Computed values

tetragonal Sc₂Se in P4/nmm, no. 129, fixed Sc₂S cell | HSE03 | theoretical band gap 0.00 eV